We ran r2SCAN meta-GGA on an In atom (bonded to 6 O; to 5 O without the defect; 3.48 Å from the defect) at an O vacancy (charge +2; the missing O was bonded to 1 In and 2 Ga; nearest metals Ga at 2.3 Å, Ga at 2.4 Å, In at 2.4 Å, Ga at 3.1 Å and Ga at 3.1 Å) in a-InGaO (In:Ga = 2:1) (remark: not checked against measurements; a learned potential made the glass; the structure isn't a minimum in HSE06; includes a lasting rearrangement of the glass; without the cell's charged background, about 0.2 eV higher per unit of positive charge; with the core hole its sign may differ) and found that its initial-state indium 1s core-electron binding energy minus its mean value in the film without defects is 0.48 eV and its change in the atom's initial-state In 1s binding energy on introducing the defect is -0.11 eV.
When O vacancy near the amorphous HfO₂/amorphous Al₂O₃ interface (distance to interface 2 = 5.1 Å, in a-Al₂O₃, Al coordination number 3) is calculated with r2SCAN meta-GGA (remark: one site in one model; not converged with the cell's size; a lower structure may be missing; the same calculation in HSE06 missed its lab check), the thermodynamic transition level ε(+2/0) relative to the valence band maximum of amorphous HfO₂ is 2.68 eV.
When an O atom (bonded to 2 Si at 1.61 to 1.64 Å with an angle of 165°; 1.6 Å from the defect's centre; 0.3 Å into the amorphous SiO2 from the interface) at a Si dangling bond (backed by two Si and one O) (charge 0; spin moment 1 μB; 0.8 Å into the Si from the interface) in a stack of SiO2 on Si(001) under 1.5% biaxial tension is calculated with PBEsol ΔSCF on HSE06 geometries (remark: atoms' shifts narrowly missed their lab check; one small model of the interface), the O 1s initial-state shift referenced to the same atom without the defect is 0.18 eV and the core-hole screening contribution to the O 1s shift with respect to the same atom in the absence of the defect is -0.23 eV.
We ran PBEsol on HSE06 geometries on Ga_Si-Zn_Si in silicon (charge 0, spin 1/2, about Cs symmetry, nucleus: Si with 4 Si at 2.35 to 2.36 Å, 2.35 Å from the atom with the most spin, mean of 2 alike) (remark: probably depends on the cell's size) and found that its local spin population from Voronoi analysis is 0.023 electrons.
When a Ga atom (bonded to 4 O at 1.82 to 1.90 Å) (the higher in coupling of 2 such) in low-density a-InGaZnO₄ (ρ = 5.53 g/cm³) (defect-free quenched configuration #7) is calculated with HSE06 on r2SCAN geometries (remark: such values missed their lab check; a learned potential made the glass), the quadrupole interaction constant C_Q of the ⁷¹Ga nucleus is -18.8 MHz.
When rock-salt niobium monocarbide is calculated with r2SCAN + Boltzmann transport (remark: this method missed its lab check; the mean free path is too short for Boltzmann transport to be reliable), the phonon-limited electrical resistivity at 295 K is 24.6 micro-ohm cm, the phonon-limited electrical resistivity at 373 K is 32.2 micro-ohm cm and the phonon-limited electrical resistivity at 673 K is 59.1 micro-ohm cm.
When Hf(OMe)4 adsorbed on TiN(111), with a full layer of NH in the places of the next N (non-dissociative adsorption, θ = 1.08 nm⁻²) is calculated with r2SCAN+rVV10 (remark: an idealized termination), the net Bader charge of the adsorbate is -0.11 e and the ΔWF on adsorption is 1.63 eV.
We ran harmonic transition-state theory on RPBE//rev-vdW-DF2 on the reaction AlH3(N(CH3)3)* → AlH2(N(CH3)3)* + H* on Al-terminated θ-CuAl2(001) precovered with 1.1 dmap per nm² (1.83 nm² cell, dmap: 1-dimethylamino-2-propoxide) (remark: the surface itself rearranges; may be too fast, as any rise to the separated fragments isn't counted) and found that its decadic logarithm of the forward rate coefficient in s⁻¹ at 200 °C is 7.8, its decadic logarithm of the forward rate coefficient in s⁻¹ at 300 °C is 8.8, its decadic logarithm of the forward rate coefficient in s⁻¹ at 400 °C is 9.5 and its log10(s_r) at 300 °C, with s_r the reactive sticking coefficient without blocking by the layer is -2.2.
When LuCoGe2 (Cmcm) (r2SCAN structure, axes a < c < b) is calculated with r2SCAN + Boltzmann transport with a constant relaxation time (remark: this method missed its lab check on Hall coefficients for a constant mean free path; so anisotropic that a polycrystal's value can lie far from the mean), the 295 K ordinary Hall coeff. (low field, B along a, − for electrons, + for holes) is 2.79 ×10⁻¹⁰ m³/C, the ordinary Hall effect (OHE) coefficient in a weak b-axis magnetic field at 295 K (negative for electrons) is 0.457 ×10⁻¹⁰ m³/C, the low-field ordinary Hall coefficient R_H at 295 K for B ∥ c is 1.31 ×10⁻¹⁰ m³/C and the orientation-averaged normal Hall coefficient at 295 K (low field, negative for n-type conduction) is 1.52 ×10⁻¹⁰ m³/C.
We ran DFT (PBEsol) on Bi-doped, O-deficient tetragonal Hf₀.₅Zr₀.₅O₂ (P42/nmc) with Bi on 12.5% of cation sites and compensating vacancies on 3.12% of O sites (cell and ions relaxed to zero stress, single Hf₁₄Zr₁₄Bi₄O₆₂ SQS cell) (remark: not checked against measurements; the tetragonal cell is distorted, and is tetragonal only on average) and found that its calculated band-gap energy (counting any defect levels) is 3.20 eV.
We ran PBE0-D3(BJ) on gaseous Hf(SiH3)(OMe)3 and found that its distance from the central Hf to the ligand Si atom is 2.744 Å, its distance from the central Hf to the ligand O atom is 1.900 Å, its partial charge on the central Hf from IAO population analysis is 1.41 e and its q(Hf) of the central atom from Bader analysis is 2.44 e.
We ran ωB97M-V/SMD//B3LYP-D4 on the aqueous cleavage of the Si-O bond of Si(OH)F2-OSi(OH)3 (a cluster model of SiO2) by OH⁻ (3 further explicit waters, etchant at 1 mol/L, associative path) (remark: this method missed its lab check) and found that its ΔG‡(25 °C, largest rise from reactants or any earlier minimum) is 59.9 kJ/mol and its log10 of the Eyring rate constant per bond (s⁻¹) at 25 °C and 1 M etchant is 2.3.
When Al(CH₃CH(CH₃)O)I2* → AlI₂* + CH₃CH(CH₃)O* on the Al-terminated Al₃Ti(110) surface is calculated with optB88-vdW//rev-vdW-DF2 (remark: this method puts whole depositions too far uphill), the surface reaction energy ΔE, each adsorbate in its own cell is 0.45 eV.
We ran PBE0-D3(BJ)//ωB97X-D3(BJ) on the gas-phase dissociative ionization e⁻ + SnH2Me → SnHMe + H⁺ + 2 e⁻ (remark: not checked against measurements) and found that its thermochemical threshold at 0 K is 15.64 eV.
We ran PBEsol + transition-state theory with r2SCAN vibrations on IrSi (Pnma) (stoichiometric crystal) (remark: the same calculation in r2SCAN missed its lab check on diffusion in compounds; the perfect crystal would probably distort at 0 K; a lower path may exist; the crystal distorts easily, so it may depend on the cell; may not be converged with the cell's size) and found that its activation energy for net-transport (non-tracer) diffusion of whole formula units along the c axis at 300 °C is 4.04 eV, its common logarithm of the c-axis net-transport diffusivity (not the tracer value) of whole formula units in cm²/s at 100 °C is -56.6, its common logarithm of the c-axis net-transport diffusivity (not the tracer value) of whole formula units in cm²/s at 300 °C is -37.5 and its common logarithm of the c-axis net-transport diffusivity (not the tracer value) of whole formula units in cm²/s at 400 °C is -32.2.
When ZrO₂ + 12.5 at.% La + 12.5 at.% Ta (cation basis), orthorhombic Pbca, antipolar (cell and ions relaxed to zero stress, single Zr₂₄La₄Ta₄O₆₄ SQS cell) is calculated with r2SCAN+rVV10, the volume per cation site is 34.69 Å3.
We ran PBEsol on r2SCAN geometries on Ni interstitial in carbon-doped oxide (SiCOH) with CH3:Si = 2:3 (+2 charge state, Fermi level at the middle of the gap, averaged over supercells using the most stable site in each) (remark: not checked against measurements; the glass is a bond-switching model) and found that its formation energy with μ_Ni = E(bulk Ni) is 5.54 eV and its solution energy relative to a free Ni atom is 0.08 eV.
When the reaction O-Hf(NEtMe)3* + O → O-Hf(NEtMe)2(NMeCHMe)* + OH (hydrogen abstraction by a radical; following O-H* + Hf(NEtMe)4 → O-Hf(NEtMe)3* + HNEtMe; the grafted Hf is bonded to one O and one OH of the surface) on SiO₂(101) surface (α-cristobalite) bearing 4.9 OH/nm² as single silanols (1.63 nm² simulation cell) is calculated with HSE06-D3(BJ)//r2SCAN+rVV10 (remark: not checked against measurements), the ΔE_rxn from the separated reactants to the separated products is -0.59 eV.
When wurtzite AlN with Zn on 12.5% of the cation sites and Ge on 12.5% of the cation sites (stress-free, one quasi-random Al36Zn6Ge6N48 cell, single domain) is calculated with DFT (PBEsol) (remark: the same calculation in r2SCAN+rVV10 missed its lab check), the piezoelectric strain constant d33 is 4.9 pm/V, the piezoelectric strain constant d31 is -2.2 pm/V, the piezoelectric strain constant d15 is -3.6 pm/V and the effective piezoelectric coefficient d33,f of a clamped film along c is 3.64 pm/V.
We ran r2SCAN meta-GGA on a free-standing (110) slab, 0.68 nm thick, of iridium (Fm3̄m, #225) (5-atomic-layer slab, ordered H adsorption on the top side at a coverage of 9.5 × 10¹⁴ atoms/cm², conduction along [11̄0] at 300 K) (remark: not checked against measurements; magnetic here, unlike the bulk, perhaps spuriously; functionals differ widely on its moments) and found that its G_ball/W (ΔE_F = -0.2 eV) is 12.6 G₀/nm, its G_ball/W (ΔE_F = -0.1 eV) is 13.1 G₀/nm, its G_ball/W (ΔE_F = +0.1 eV) is 14.2 G₀/nm and its G_ball/W (ΔE_F = +0.2 eV) is 14.4 G₀/nm.
When the reaction In (adatom) + Ga (top layer) → In (top layer) + Ga (adatom) (an adatom's exchange into the top layer) on clean GaAs(110) surface (1.35 nm² simulation cell) is calculated with transition-state theory on rev-vdW-DF2//r2SCAN+rVV10 (remark: not checked against measurements), the log10 of the rate constant in s⁻¹ at 400 °C is 3.2, the log10 of the rate constant in s⁻¹ at 550 °C is 5.0 and the log10 of the rate constant in s⁻¹ at 700 °C is 6.2.
We ran r2SCAN+rVV10 on the reaction Mg* + 2 Cl* + CF3COOH(g) → Mg vacancy + MgCl(CF3COO)(g) + HCl(g) at a top Mg atom (originally bonded to 5 Cl) on (101̄4) MgCl₂ (in-plane supercell area: 1.56 nm2) (remark: this method missed its lab check on which materials etch) and found that its overall reaction energy, normalized per atom removed is 3.15 eV.
When a Zn atom (bonded to 4 O; 3.79 Å from the defect) at an O vacancy holding one H (charge +1; as H on metal; the missing O was bonded to 2 In and 2 Zn; nearest metals Zn at 1.8 Å, Zn at 1.9 Å, In at 2.0 Å, In at 2.6 Å and In at 3.7 Å) in amorphous indium gallium zinc oxide with an atomic ratio of In:Ga:Zn = 4:2:3 is calculated with LAK on r2SCAN geometries (remark: such values missed their lab check; a learned potential made the glass), the zinc-67 quadrupolar coupling C_Q is 35.2 MHz.
When the reaction PH3(g) + H* → PH2* + H2(g) (exchange with a surface group; the two bonds swap partners) at a surface Ge atom next to Si on Si(001)-2x1:H (2.36 nm² simulation cell) is calculated with transition-state theory on ωB97M-V//r2SCAN+rVV10 (remark: not checked against measurements), the decadic logarithm of the rate per available site in 1/s, from the gas phase over the barrier, at 1 Torr and 400 °C is -14.4, the decadic logarithm of the rate per available site in 1/s, from the gas phase over the barrier, at 1 Torr and 600 °C is -10.3, the decadic logarithm of the rate per available site in 1/s, from the gas phase over the barrier, at 1 Torr and 800 °C is -7.7, the decadic logarithm of the rate per available site in 1/s, from the gas phase over the barrier, at 1 Torr and 1000 °C is -5.8, the base-10 logarithm of the rate constant (s⁻¹) at 400 °C, with the adsorbed state as the initial state is -6.7 and the base-10 logarithm of the rate constant (s⁻¹) at 600 °C, with the adsorbed state as the initial state is -2.4.